formula	case	theory	remark	result
2H-WSe2 (P63/mmc) with P on 6.25% of the Se sites (2.0×10²¹ cm⁻³)	bulk layered crystal, periodic array of neutral dopants, at the undoped r2SCAN+rVV10 lattice, no spin-orbit coupling	TASK on r2SCAN+rVV10 geometries	not checked against measurements	number of free holes per dopant atom 1
GaN (space group P63mc) with 2.08% Be occupancy of the Ga sites (9.2×10²⁰ Be atoms per cm³)	periodically repeated neutral dopants, lattice constants fixed at the undoped r2SCAN values, no SOC	LAK on r2SCAN geometries	not checked against measurements	number of free holes per dopant atom 1
4H-SiC (P63mc) with a substitutional Al concentration of 1.0×10²¹/cm³ (2.08% of Si lattice sites)	neutral impurity under periodic boundary conditions, hexagonal-layer site surrounded by 4 C, site-symmetry group 3m, cell held at the undoped r2SCAN lattice, without spin-orbit coupling	HSE06 on r2SCAN geometries	not checked against measurements; another form is close in energy, and other methods may prefer it	number of free holes per dopant atom 1
B-doped 3C-SiC (F-43m, 4.5×10²⁰ cm⁻³, 0.926% of Si sites substituted)	periodically repeated neutral dopants, lattice constants fixed at the undoped r2SCAN values, no SOC	TASK on r2SCAN geometries	not checked against measurements	number of free holes per dopant atom 1
W-site-doped 2H-WSe2 (P63/mmc) with an atomic ratio V/(W + V) of 2% (3.2×10²⁰ cm⁻³)	layered bulk, neutral dopants in a periodic supercell, undoped r2SCAN+rVV10 lattice parameters, without SOC	TASK on r2SCAN+rVV10 geometries	not checked against measurements	number of free holes per dopant atom 1
2H-WSe2 (P63/mmc) with P on 1.56% of the Se sites (5.0×10²⁰ cm⁻³)	bulk layered crystal, periodic array of neutral dopants, at the undoped r2SCAN+rVV10 lattice, no spin-orbit coupling	TASK on r2SCAN+rVV10 geometries	not checked against measurements	number of free holes per dopant atom 1
hexagonal 2H-WSe2 (P63/mmc) with W sites 2% occupied by Ta (3.2×10²⁰ dopants/cm³)	layered bulk, neutral dopants in a periodic supercell, undoped r2SCAN+rVV10 lattice parameters, without SOC	LAK on r2SCAN+rVV10 geometries	not checked against measurements	number of free holes per dopant atom 1
crystalline SiGe (F-43m) containing 6.25 Ga_Ge impurities per hundred Ge sites (1.5×10²¹ cm⁻³)	atomically ordered alloy, neutral dopants on a regular lattice, r2SCAN cell of the dopant-free crystal, SOC off	HSE06 on r2SCAN geometries	not checked against measurements	number of free holes per dopant atom 1; calculated undoped host band gap 1.091 eV
aluminum-doped Si3Ge (P-4m2) containing 3.8×10²⁰ cm⁻³ of substitutional Al_Si (1.04% of that sublattice)	ordered alloy, periodic array of neutral dopants, site beside 2 Si and 2 Ge, at the undoped r2SCAN lattice, site symmetry mm2, no spin-orbit coupling	TASK on r2SCAN geometries	not checked against measurements; another form is close in energy, and other methods may prefer it	number of free holes per dopant atom 1
GaN (P63mc) with Mg on 2.78% of the Ga sites (1.2×10²¹ cm⁻³)	periodic array of neutral dopants, at the undoped r2SCAN lattice, no spin-orbit coupling	TASK on r2SCAN geometries	not checked against measurements	number of free holes per dopant atom 1
GaAs:Mg (F-43m, N_Mg = 3.4×10²⁰ cm⁻³, 1.56% of Ga sites)	periodically repeated neutral dopants, lattice constants fixed at the undoped r2SCAN values, no SOC	r²SCAN	not checked against measurements	number of free holes per dopant atom 1
SiGe:Al (F-43m, N_Al = 7.3×10²⁰ cm⁻³, 3.12% of Si sites)	atomically ordered alloy, neutral dopants on a regular lattice, r2SCAN cell of the dopant-free crystal, SOC off	TASK on r2SCAN geometries	not checked against measurements	number of free holes per dopant atom 1